Q: What does DFT (r2SCAN) give for O substituting for S in titanium indium sulfide (Ti2InS) (R3m, rhombohedral) (1 of 7 replaced)?
A: The D(E) averaged from about 0.4 eV below to about 0.4 eV above E_F is 0.664 states/eV per atom.

Task: estimate the r²SCAN+SOC result for neutral antisite Zn on the Zr sublattice in Zr-Au-Zn compound ZrAuZn4 (P6/mmm, hexagonal) (cell size N_atoms = 36).
Answer: D(E) averaged from about 0.4 eV below to about 0.4 eV above E_F 0.332 states/eV per atom

Task: estimate the WC result for Ta substituting for Ge in nickel germanide (Ni2Ge) (P6_3/mmc, hexagonal) (25% Ta doping).
Answer: D(E) averaged from about 0.4 eV below to about 0.4 eV above E_F 0.656 states/eV per atom

Task: estimate the GFN1-xTB (tight binding) result for TaMo3S3Se5 (P3m1) (remark: doubtful: it relaxed to a cell whose proportions differ from the given one's by over 8%).
Answer: D(E) averaged from about 0.4 eV below to about 0.4 eV above E_F 0.306 states/eV per atom

Q: What does r²SCAN+D3(BJ)-ATM give for a neutral Zr vacancy in Zr-Mo-Ir compound Zr4MoIr3 (I4/mmm, tetragonal) (cell size N_atoms = 32)?
A: The D(E) averaged from about 0.4 eV below to about 0.4 eV above E_F is 0.426 states/eV per atom.

Q: What does optPBE-vdW give for Mg substituting for In (site 2 of 2) in Ti-In compound Ti2In5 (P4/mbm, tetragonal) (1 of 20 replaced)?
A: The D(E) averaged from about 0.4 eV below to about 0.4 eV above E_F is 0.748 states/eV per atom.

Q: What does r²SCAN+SOC give for Ti6CuGa2 (P-62m)?
A: The D(E) averaged from about 0.4 eV below to about 0.4 eV above E_F is 1.049 states/eV per atom.

Task: estimate the TM result for the Y-Pd-Ag compound Y3Pd12Ag (P4/mmm, tetragonal).
Answer: D(E) averaged from about 0.4 eV below to about 0.4 eV above E_F 0.708 states/eV per atom

Q: What does rev-vdW-DF2 give for the Y-Pt-Ga-Al compound YPt4GaAl2 (R-3m, rhombohedral)?
A: The D(E) averaged from about 0.4 eV below to about 0.4 eV above E_F is 0.256 states/eV per atom.

Q: What does DFT (LDA) give for a neutral Hf vacancy in hafnium zirconium tantalum silicide (HfZrTaSi6) (P2, monoclinic) (cell size N_atoms = 36)?
A: The D(E) averaged from about 0.4 eV below to about 0.4 eV above E_F is 0.346 states/eV per atom.

Task: estimate the HISS result for a neutral Bi interstitial in Sc6BiO12 (R-3) (38-atom cell) (remark: doubtful: the average over energy may be far from the value at the Fermi level itself, and can even change the other way).
Answer: D(E) averaged from about 0.4 eV below to about 0.4 eV above E_F 0.067 states/eV per atom

Task: estimate the DFT (PBEsol) result for a neutral Cu self-interstitial in copper manganese selenide (Cu4MnSe4) (I-42m, tetragonal) (cell size N_atoms = 36).
Answer: D(E) averaged from about 0.4 eV below to about 0.4 eV above E_F 0.383 states/eV per atom, degree of spin polarisation around E_F 69.52 %, net μ_spin per cell 13 μB and highest spin moment of any atom 3.318 μB